Compound	System	Theory	Remark	Transition level below conduction band (+1/-1) [eV]
one N atom replacing one O atom in a-InGaZnO4	oxygen position formerly bound to one gallium (1.83 Å) and two zinc atoms (1.93, 1.96 Å)	r²SCAN	a learned potential made the glass; not checked against measurements, and a related check on crystals missed; the RPA puts such levels lower in energy; one site in one model; includes a lasting rearrangement of the glass	0.85